Calculated properties

Nd2NiSn [Cmcm] by GGA-PBEsol → formation energy -0.51 eV per atom
CaC2-type YC2 by r²SCAN → formation energy -0.36 eV per atom; vs measured: formation enthalpy -26 kcal/mol (298.15 K)
Mn3N [Pmma] by r²SCAN → formation energy -0.35 eV per atom; vs measured: Mn3N (phase not stated): formation enthalpy -31.2 kcal/mol (298 K)
BaCdTiTe4 [Ama2] by r2SCAN+rVV10 → formation energy -1.03 eV per atom
NaZr3N3H [Pm-3m] by r²SCAN → formation energy -0.97 eV per atom
SiC [P3m1] by r²SCAN → formation energy -0.25 eV per atom; vs measured: SiC (cubic, beta, F-43m): formation enthalpy -65.3 kJ/mol, or -0.338 eV/atom (298.15 K)
TlHf3V8O24 [P1] by HSE → formation energy -2.69 eV per atom
MgCdZnAs2 [P21/m] by r²SCAN → formation energy -0.37 eV per atom